Simulation summary

ωB97M(2)//PBE0-D3(BJ) gives the gas-phase reaction In(OiPr)3 + NH3 → In(NH2)(OiPr)2 + iPrOH (remark: not checked against measurements) an enthalpy of reaction at 298 K of 28.5 kJ/mol. r2SCAN on HSE06 geometries predicts that P incorporated on the Si sublattice in Si$_2$N$_2$O (space group Cmc2$_1$) (charge -2, spin 1/2, about C1 symmetry, nucleus: N with 2 Si at 1.72 Å and 1 P at 1.76 Å, 1.76 Å from the atom with the most spin) (remark: this charge is never the stable one; in a test radical the isotropic part was over 25% off the all-electron value) has a ¹⁴N isotropic hyperfine coupling constant of 4.30 MHz and an axial part b of the ¹⁴N hyperfine interaction (A∥ = a$_{iso}$ + 2b) of 2.75 MHz. vdW-DF2 predicts that the H$_2$S/β-Mo$_2$N(001) adsorption system, bare surface (molecular adsorption, coverage 0.69 nm⁻²) (remark: the same calculation in r2SCAN+rVV10 missed its lab check; the surface is metastable, as it has a lower form; at best metastable, as a reacted form is lower in r2SCAN+rVV10; a bond of the surface opens) has an energy of adsorption, negative when adsorption is favorable of -0.90 eV. optB88-vdW//rev-vdW-DF2 predicts that CHCHCHCHC on Al-terminated θ-CuAl$_2$(001) (remark: the same calculation in rev-vdW-DF2 missed its lab check) has a formation energy with CH$_4$(g) and H$_2$(g) as reference states of 5.50 eV. PBEsol ΔSCF on r2SCAN+rVV10 geometries predicts that a C atom (in C3H9Si; bonded to 3 H and Si; one of 3 alike) of reacted SiMe3(NHSiMe3) (split into C3H9Si (on O) and C3H10NSi (on Zr)) on clean m-ZrO$_2$($\bar{1}$11) (surface concentration Γ = 0.75 nm⁻²) (remark: its lab check passed, but had no case like this; other products may be lower) has a C 1s binding energy (referenced to the vacuum level of the adsorbate-free surface, calibrated to one measured line) of 289.36 eV. r2SCAN+rVV10 gives a shorted parallel-plate capacitor made of (0001)-oriented WZ Al$_{0.75}$Y$_{0.25}$N and (111)-oriented, tantalum-terminated TaN electrodes (thickness = 8 cation planes, lower-concentration cation in ordered zigzag chains, misfit strain applied to the rock-salt TaN electrodes, abrupt interfaces and a single domain assumed) (remark: not checked against measurements) a mean cation–anion relative polar displacement along the plane normal in the bulk of 0.57 Å. HSE06 + Boltzmann transport with a constant mean free path gives Mg$_4$BaSi$_3$ (space group P4/mmm) (r²SCAN geometry) (remark: the same calculation in r2SCAN missed its lab check; its Fermi surface is small, so slight doping could change this greatly) an ordinary R$_H$ at 295 K (H ∥ a, low-field limit, negative if electron-like) of 192 ×10⁻¹⁰ m³/C, a low-field ordinary Hall coefficient R$_H$ at 295 K for B ∥ c of -68.2 ×10⁻¹⁰ m³/C and an orientation-averaged normal Hall coefficient at 295 K (low field, negative for n-type conduction) of 105 ×10⁻¹⁰ m³/C. optB86b-vdW predicts that a parallel bilayer of BN in Ab Ab stacking (1 GPa out-of-plane compression, bottom-to-top site notation, anions capitalized) (remark: not checked against measurements; sensitive to the choice of valence shells) has an energy (enthalpy) relative to Ab Bc stacking of 36.75 meV per unit cell and a perpendicular distance between facing atomic planes of neighbouring layers of 3.447 Å. scalar-relativistic CCSD(T) predicts that the isolated neutral Al–Ca diatomic system (b = 0 trajectory on the lowest electronic state found, as a function of relative translational energy) (remark: not checked against measurements) has a distance of closest approach at 1 eV of 2.337 Å, a distance of closest approach at 3 eV of 2.018 Å, a distance of closest approach at 10 eV of 1.597 Å, a distance of closest approach at 30 eV of 1.256 Å, a distance of closest approach at 100 eV of 0.942 Å and a distance of closest approach at 300 eV of 0.647 Å. PBE0-D3(BJ) gives the gas-phase reaction GaMe2(OEt) → GaHMe2 + MeCHO (remark: not checked against measurements; the saddle lies below the separated products) a one-step enthalpy of the transition state relative to the reactants at 298 K of 124.8 kJ/mol and a single-step entropy of activation, ΔS‡, at 298 K and 1 bar of -10 J/(mol K). r2SCAN meta-GGA gives SrPdIn4 (space group Cmcm) (r2SCAN structure, axes a < c < b) a specific Sharvin conductance, (111) plane of 0.489 ×10¹⁵ S/m². rev-vdW-DF2//r2SCAN+rVV10 predicts that the reaction N-SiH2(NEt2)* + NH2 → N-SiH(NEt2)* + NH3 (hydrogen abstraction by a radical; following N-H* + SiH2(NEt2)2 → N-SiH2(NEt2)* + HNEt2; the grafted Si is bonded to one NH of the surface) on β-Si$_3$N$_4$(0001) with NH$_2$ at 6.0 × 10¹⁴ cm⁻² and NH at 6.0 × 10¹⁴ cm⁻² (1.50 nm² surface cell) (remark: not checked against measurements) has an overall reaction energy ΔE (isolated reactants → isolated products) of -1.00 eV, a reaction energy ΔE$_r$ before product desorption, referenced to the separated reactants of -1.33 eV and a desorption energy of the gas-phase product of 0.33 eV. B2GP-PLYP-D3(BJ)//ωB97X-D3(BJ) gives the gas-phase dissociative electron attachment e⁻ + HBr → Br + H⁻ (remark: not checked against measurements) a thermochemical threshold at 0 K of 3.05 eV. HSE06 (relaxed in HSE06) predicts that substitutional N at the O site in amorphous InGaZnO$_4$ (O site with Zn–O = 1.97 Å and In–O = 2.06, 2.20, 2.21 Å before defect formation) (remark: a learned potential made the glass; not checked against measurements, and a related check on crystals missed; the RPA puts such levels lower in energy; one site in one model) has a transition level ε(+/−) measured down from the CBM of 1.45 eV. r2SCAN meta-GGA predicts that an interstitial Tc atom in Si-I (most stable geometry for each charge state) has an acceptor ionization energy (0/−) of 0.65 eV, a dε(0/-1)/dP, referenced to the VBM of -8 meV/GPa and a rate of change with pressure of E$_C$ − E$_T$ for the (0/-1) level of -10 meV/GPa. r2SCAN meta-GGA predicts that interstitial Au in alpha-Al2O3 (space group R-3c) (net spin 0 μB at charge +1 and 1 μB at charge 0, in a metastable form at charge +1) (remark: one charge is never the lowest (negative U); this method missed its lab check) has a transition level ε(+/0) measured from the VBM of 4.61 eV and a donor ionization energy (+/0) of 2.54 eV. r2SCAN+rVV10 gives the wurtzite polymorph of Al$_{0.67}$Sc$_{0.33}$N with P substituting for 2.08 of every 100 anions (zero external stress, random alloy modelled by one Al$_{32}$Sc$_{16}$PN$_{47}$ SQS, no domain walls) (remark: this method missed its lab check) a piezoelectric coefficient d$_{33}$ of 20.1 pm/V, a piezoelectric coefficient d$_{31}$ of -7.2 pm/V, a piezoelectric coefficient d$_{15}$ of -2.4 pm/V and a clamped-film piezoelectric coefficient d33,f along c of 11.48 pm/V. HSE06 on r2SCAN+rVV10 geometries gives Nd-substituted GaN in the zinc blende structure, with a Nd cation site fraction of 8.33% (relaxed lattice parameters and positions (zero stress), one Ga$_{44}$Nd$_4$N$_{48}$ SQS, no configurational averaging) (remark: this method missed its lab check; 4f levels left out) a computed E$_{gap}$ (counting any defect levels) of 2.95 eV. a collision-limit estimate on ωB97M(2)//PBE0-D3(BJ) gives the gas-phase reaction Ca(mmp)2 → Ca(mmp) + mmp (mmp: 1-methoxy-2-methyl-2-propoxo) (remark: not checked against measurements) a log10 of the upper-bound first-order rate constant (s⁻¹) in the high-pressure limit at 200 °C of -30.1, a log10 of the upper-bound first-order rate constant (s⁻¹) in the high-pressure limit at 300 °C of -21.2 and a log10 of the upper-bound first-order rate constant (s⁻¹) in the high-pressure limit at 400 °C of -15.0. r2SCAN meta-GGA gives the bcc Mo(110) / 28.3 O atoms per nm² / bcc W(110) junction (listed bottom to top, strain ≤ 0.3%, close-packed rows parallel) (remark: an idealized interface) an oxygen net Bader charge per unit area of -31.8 e/nm². HSE06 (relaxed in HSE06) predicts that O vacancy in amorphous Ga–Zn–O with a cation ratio Ga:Zn of 1:2 (E$_F$ at CBM, ½O$_2$ as reference state, 156-atom structure no. 6) (remark: a learned potential made the glass; not checked against measurements; corrected for the glass's own relaxation) has a formation energy of the energetically most favourable site, charge 0 of 2.78 eV. rev-vdW-DF2 predicts that OSiO adsorbed on the Al/Ni termination of NiAl(110) (remark: this method missed its lab check) has a reaction energy to form it from the gases H$_2$O, SiH$_4$ and H$_2$ of -2.42 eV. HSE06 on r2SCAN geometries gives an O atom (bonded to 2 In and 1 Ga; 3.97 Å from the defect) at interstitial H (charge -1; as a hydroxyl; nearest metals Zn at 2.5 Å, In at 2.8 Å, In at 2.8 Å, Ga at 3.0 Å and Ga at 3.1 Å) in amorphous indium gallium zinc oxide with an atomic ratio of In:Ga:Zn = 4:1:1 (remark: such values missed their lab check; a learned potential made the glass; it may ionize in a larger cell; metals trap two of the electrons, and in HSE06 such forms are almost never as stable as charge +1) an electric quadrupole coupling constant C_Q of the O-17 nucleus of 5.81 MHz. rev-vdW-DF2 predicts that the adsorbate reaction HI* + O* ⟶ OH* + I* on the (111) surface of molybdenum (remark: not checked against measurements) has a reaction energy with each species adsorbed separately of -1.81 eV. r2SCAN+rVV10 gives H$_2$O adsorbate on a substrate-free WSe$_2$ monolayer (molecular adsorption, coverage 0.66 nm⁻²) (remark: not checked against measurements) an energy of adsorption, negative when adsorption is favorable of -0.14 eV. r2SCAN ΔSCF on r2SCAN+rVV10 geometries predicts that a C atom (in C6H6N; bonded to N and 2 C) of the adsorbed product of the step OH* + aniline → NHPh* + H2O on β-phase Ga$_2$O$_3$ (010) facet with a hydroxyl layer of 5.8 terminally bound and 5.8 bridge-bonded OH per nm² (surface concentration Γ = 0.73 nm⁻²) (remark: its lab check passed, but had no case like this; the product may have lower forms) has a C 1s binding energy (referenced to the vacuum level of the adsorbate-free surface, calibrated to one measured line) of 290.02 eV. r2SCAN meta-GGA predicts that a complex of Nb incorporated on the Hf sublattice and an interstitial N atom in m-HfO$_2$ (charge +4, C1 symmetry, local vibrational mode: the highest of 2) has a fraction of the mode's kinetic energy localized on the defect's N atom of 0.72, a fraction of the mode's kinetic energy on one O atom 1.40 Å from the defect N atom of 0.12, a fraction of the mode's kinetic energy on one O atom 1.43 Å from the defect N atom of 0.08 and a fraction of the mode's kinetic energy on one O atom 1.44 Å from the defect N atom of 0.07. r2SCAN meta-GGA gives the 102 O atoms in amorphous oxide of In and Zn in the atomic ratio 5:1 (quenched sample no. 1, free of defects) (remark: not checked against measurements; a learned potential made the glass) a σ of the initial-state O 1s CLS over atoms of 0.31 eV, a lowest initial-state O 1s BE shift relative to the site average of -0.86 eV and a maximum initial-state O 1s binding-energy shift relative to the mean over these atoms of 0.69 eV. LAK on r2SCAN geometries predicts that a Zn atom (bonded to 4 O; 3.54 Å from the defect) at interstitial H (charge -1; as H on metal; nearest metals Zn at 1.6 Å, Zn at 1.8 Å, Zn at 2.3 Å, Zn at 3.1 Å and In at 3.3 Å) in amorphous oxide of In and Zn in the atomic ratio 1:2 (remark: such values missed their lab check; a learned potential made the glass; usually not the lowest form at this charge; includes a lasting rearrangement of the glass) has a ⁶⁷Zn quadrupolar coupling constant C_Q of 24.6 MHz. LAK + Landauer transport predicts that the (10$\bar{1}$4) symmetric tilt grain boundary about the [1$\bar{2}$10] axis in hcp Ru (remark: the same calculation in r2SCAN missed its lab check) has an ASR (area-specific resistance) of 0.509 fΩ m², an average electron reflection coefficient of 47.3 % and a Landauer–Büttiker conductance per unit area of 0.9276 ×10¹⁵ S/m². RPBE//r2SCAN+rVV10 predicts that the etch step HF(g) → F (on 1 Al) + H (on 1 N) (HF splitting its H-F bond, starting over Al and N) on bare (10$\bar{1}$0)-oriented AlN substrate (0.93 nm² supercell) (remark: not checked against measurements) has an energy change on forming the product from the separated reactants of -3.15 eV. ωB97M-V/SMD//B3LYP-D4 with 12 explicit outer waters and a learned potential's vibrations predicts that the aqueous conversion of [Zn(C5H7O2)(OH)(H2O)3] (octahedral, singlet, ligand bound by 2 carbonyl O) to [Zn(C5H7O2)(OH)(H2O)] (tetrahedral, singlet, ligand bound by 2 carbonyl O) (balanced by liquid water; ligand, in any protonation state: acetylacetonate) (remark: not checked against measurements; unsure by about 10 kJ/mol) has a standard Gibbs free energy change at 25 °C of 20.0 kJ/mol.